Simulation summary

Within rev-vdW-DF2, CH3CCH(a) → CH2CCH(a) + H(a) on the (110) face of CsCl-prototype RuSi terminated by both Ru and Si is found to have a C-H distance in the transition state (breaking bond) of 1.69 Å, a magnitude of the transition state's imaginary frequency (rigid slab) of 689 cm-1, a net Bader charge on the adsorbate in the transition state of -1.55 e and a zero-point correction to the forward barrier of -0.12 eV.
Within rev-vdW-DF2, the reaction Ni(acac)* → Ni(CH3C(O)CHC(CH2)O)* + H* on Ni/Si-terminated NiSi(111) (acac: acetylacetonate) (remark: the barrier may be far too high, as the path may not begin at the reactant's lowest pose) is found to have a C-H distance in the transition state (breaking bond) of 1.69 Å, a magnitude of the transition state's imaginary frequency (rigid slab) of 608 cm-1, a net Bader charge on the adsorbate in the transition state of -1.68 e and a zero-point correction to the forward barrier of -0.14 eV.
CCH2OH(a) → CCHOH(a) + H(a) on the Ir(111) facet was studied in rev-vdW-DF2, where its C-H distance in the transition state (breaking bond) equals 1.33 Å, its magnitude of the transition state's imaginary frequency (rigid slab) equals 181 cm-1, its net Bader charge on the adsorbate in the transition state equals -0.19 e and its zero-point correction to the forward barrier equals -0.12 eV.
Within rev-vdW-DF2, the reaction Rh(acac)3* → Rh(CH3C(O)CHC(CH2)O)(acac)2* + H* on Rh(111) precovered with 5.1 H per nm² (1.57 nm² cell, acac: acetylacetonate) is found to have a C-H distance in the transition state (breaking bond) of 1.39 Å, a magnitude of the transition state's imaginary frequency (rigid slab) of 669 cm-1, a net Bader charge on the adsorbate in the transition state of -0.60 e and a zero-point correction to the forward barrier of -0.13 eV.
Within rev-vdW-DF2, the reaction CH2C(CH)CH2* → CH2C(C)CH2* + H* on Ru(10-15) is found to have a C-H distance in the transition state (breaking bond) of 1.45 Å, a magnitude of the transition state's imaginary frequency (rigid slab) of 595 cm-1 and a net Bader charge on the adsorbate in the transition state of -0.75 e.
Within rev-vdW-DF2, CH3CCH2(a) → CH3CCH(a) + H(a) on the W(110) facet (remark: the saddle is mainly another motion than the bond's breaking) is found to have a C-H distance in the transition state (breaking bond) of 1.22 Å, a magnitude of the transition state's imaginary frequency (rigid slab) of 180 cm-1, a net Bader charge on the adsorbate in the transition state of -1.08 e and a zero-point correction to the forward barrier of -0.03 eV.
Within rev-vdW-DF2, the reaction (EtCp)* → cyclo[C(CHCH3)CHCHCHCH]* + H* on Al/Ir-terminated IrAl(110) is found to have a C-H distance in the transition state (breaking bond) of 1.45 Å, a magnitude of the transition state's imaginary frequency (rigid slab) of 667 cm-1, a net Bader charge on the adsorbate in the transition state of -0.38 e and a zero-point correction to the forward barrier of -0.16 eV.
the reaction CCHCHCO* → CCCHCO* + H* on Mo(110) was studied in rev-vdW-DF2, where its C-H distance in the transition state (breaking bond) equals 1.53 Å, its magnitude of the transition state's imaginary frequency (rigid slab) equals 999 cm-1, its net Bader charge on the adsorbate in the transition state equals -2.24 e and its zero-point correction to the forward barrier equals -0.19 eV.
the reaction Ni(Cp)* + O* → Ni(cyclo[CCHCHCHCH])* + OH* on Ni(111) was studied in rev-vdW-DF2, where its C-H distance in the transition state (breaking bond) equals 1.54 Å, its H-O distance in the transition state (forming bond) equals 1.16 Å, its magnitude of the transition state's imaginary frequency (rigid slab) equals 1231 cm-1, its net Bader charge on the adsorbate in the transition state equals -0.71 e and its zero-point correction to the forward barrier equals -0.19 eV.
Within rev-vdW-DF2, the reaction Ti(Cp)* → Ti(cyclo[CCHCHCHCH])* + H* on Si/Ti-terminated C54-TiSi2(131) (axes a < b < c) is found to have a C-H distance in the transition state (breaking bond) of 1.71 Å, a magnitude of the transition state's imaginary frequency (rigid slab) of 976 cm-1, a net Bader charge on the adsorbate in the transition state of 0.20 e and a zero-point correction to the forward barrier of -0.15 eV.
Within rev-vdW-DF2, the reaction Mo((CH3)3CN)2* → Mo(CH3C(CH2)(CH3)N)((CH3)3CN)* + H* on Si-terminated tetragonal MoSi2(112) is found to have a C-H distance in the transition state (breaking bond) of 1.51 Å, a magnitude of the transition state's imaginary frequency (rigid slab) of 1327 cm-1, a net Bader charge on the adsorbate in the transition state of -1.16 e and a zero-point correction to the forward barrier of -0.17 eV.
Within rev-vdW-DF2, the reaction CH2* → CH* + H* on Al-terminated θ-CuAl2(001) (remark: the surface itself rearranges) is found to have a C-H distance in the transition state (breaking bond) of 1.60 Å, a magnitude of the transition state's imaginary frequency (rigid slab) of 1234 cm-1, a net Bader charge on the adsorbate in the transition state of -2.12 e and a zero-point correction to the forward barrier of -0.19 eV.
Within rev-vdW-DF2, CH3N(CH)CH2CN(CH2)CH3(a) → CH3N(CH)CH2CN(CH)CH3(a) + H(a) on the Co(0001) facet (remark: the program warned about an electronic state) is found to have a C-H distance in the transition state (breaking bond) of 1.62 Å, a magnitude of the transition state's imaginary frequency (rigid slab) of 820 cm-1, a net Bader charge on the adsorbate in the transition state of -1.02 e and a zero-point correction to the forward barrier of -0.10 eV.
the reaction Ti(CH3)* → Ti(CH2)* + H* on N/Ti-terminated TiN(100) was studied in rev-vdW-DF2 (remark: the program warned about an electronic state; the barrier may be too low, as DFT didn't follow the whole path), where its C-H distance in the transition state (breaking bond) equals 1.56 Å, its magnitude of the transition state's imaginary frequency (rigid slab) equals 1012 cm-1, its net Bader charge on the adsorbate in the transition state equals 0.10 e and its zero-point correction to the forward barrier equals -0.12 eV.
Within rev-vdW-DF2, HN(CH3)2* → CH3NHCH2* + H* on the Si-terminated CoSi2(111) surface is found to have a C-H distance in the transition state (breaking bond) of 1.49 Å, a magnitude of the transition state's imaginary frequency (rigid slab) of 882 cm-1, a net Bader charge on the adsorbate in the transition state of -0.27 e and a zero-point correction to the forward barrier of -0.15 eV.
the reaction Ti(N(CH3)2)4* → Ti(CH3NCH2)(N(CH3)2)3* + H* on Al-terminated Al3Ti(110) was studied in rev-vdW-DF2 (remark: the barrier may be too low, as DFT didn't follow the whole path), where its C-H distance in the transition state (breaking bond) equals 1.70 Å, its magnitude of the transition state's imaginary frequency (rigid slab) equals 1052 cm-1, its net Bader charge on the adsorbate in the transition state equals -1.29 e and its zero-point correction to the forward barrier equals -0.22 eV.
Within rev-vdW-DF2, the reaction Ni(iPr-amd)2* → Ni(CH3CH(CH2)NC(CH3)NCH(CH3)CH3)(iPr-amd)* + H* on Al/Ni-terminated NiAl(110) precovered with 7.3 CH3 per nm² (1.64 nm² cell, iPr-amd: N,N'-diisopropylacetamidinate) is found to have a C-H distance in the transition state (breaking bond) of 1.69 Å, a magnitude of the transition state's imaginary frequency (rigid slab) of 916 cm-1, a net Bader charge on the adsorbate in the transition state of -0.20 e and a zero-point correction to the forward barrier of -0.18 eV.
OCHC(O)O(a) → OC(O)CO(a) + H(a) on the Cu(111) facet was studied in rev-vdW-DF2, where its C-H distance in the transition state (breaking bond) equals 1.59 Å, its magnitude of the transition state's imaginary frequency (rigid slab) equals 733 cm-1, its net Bader charge on the adsorbate in the transition state equals -0.83 e and its zero-point correction to the forward barrier equals -0.20 eV.
the reaction RuCp2* → Ru(cyclo[CCHCHCHCH])(Cp)* + H* on Al-terminated RuAl(100) was studied in rev-vdW-DF2 (remark: the barrier may be too low, as DFT didn't follow the whole path), where its C-H distance in the transition state (breaking bond) equals 1.74 Å, its magnitude of the transition state's imaginary frequency (rigid slab) equals 303 cm-1, its net Bader charge on the adsorbate in the transition state equals -0.29 e and its zero-point correction to the forward barrier equals -0.16 eV.
CH3C* → CH2C* + H* on the Si-terminated Mo3Si(110) surface was studied in rev-vdW-DF2, where its C-H distance in the transition state (breaking bond) equals 1.65 Å, its magnitude of the transition state's imaginary frequency (rigid slab) equals 816 cm-1, its net Bader charge on the adsorbate in the transition state equals -1.36 e and its zero-point correction to the forward barrier equals -0.12 eV.
the reaction CH3C* → CH2C* + H* on N-terminated ε-TaN(10-11) was studied in rev-vdW-DF2 (remark: the barrier may be too low, as DFT didn't follow the whole path; the saddle is mainly another motion than the bond's breaking), where its C-H distance in the transition state (breaking bond) equals 2.89 Å, its magnitude of the transition state's imaginary frequency (rigid slab) equals 77 cm-1, its net Bader charge on the adsorbate in the transition state equals -1.37 e and its zero-point correction to the forward barrier equals -0.14 eV.
CH3CH(CH3)NCHCNC(CH3)CH3* → CH3CH(CH3)NCHCNC(CH2)CH3* + H* on the Si-terminated NiSi2(111) surface was studied in rev-vdW-DF2, where its C-H distance in the transition state (breaking bond) equals 1.56 Å, its magnitude of the transition state's imaginary frequency (rigid slab) equals 921 cm-1, its net Bader charge on the adsorbate in the transition state equals -1.82 e and its zero-point correction to the forward barrier equals -0.16 eV.
Within rev-vdW-DF2, CH3_ad → CH2_ad + H_ad on δ-Ni2Si (100) (Ni-terminated, axes b < a < c) (remark: the saddle has no imaginary mode on a rigid slab) is found to have a C-H distance in the transition state (breaking bond) of 2.14 Å, a net Bader charge on the adsorbate in the transition state of -0.86 e and a zero-point correction to the forward barrier of -0.13 eV.
Within rev-vdW-DF2, CH3O* → HCHO* + H* on the Si-terminated TaSi2(10-12) surface is found to have a C-H distance in the transition state (breaking bond) of 1.54 Å, a magnitude of the transition state's imaginary frequency (rigid slab) of 916 cm-1, a net Bader charge on the adsorbate in the transition state of -1.21 e and a zero-point correction to the forward barrier of -0.17 eV.